According to TASK, vacancy-ordered double perovskite K₂OsBr₆ has a density of states N(E) averaged over approximately E_F ± 0.4 eV of 0.410 states/eV per atom, a spin polarisation in the vicinity of the Fermi level of -99.96 % and a largest local spin magnetic moment μ_spin of 1.652 Bohr magnetons. According to HISS, a sheet of GaSe2 (space group P-1) (4 layers) has a calculated band gap E_g of 1.74 eV. According to r2SCAN, the (100) surface of BaPb2F5I (space group P4/nmm) (6.0 Å film) (remark: doubtful: it includes the strain energy of another functional's geometry) has a γ_surf of 0.49 J/m2. According to PBEsol, trigonal Ga₇AlP₄As₄ (space group P3m1) has a bulk modulus of 77 GPa.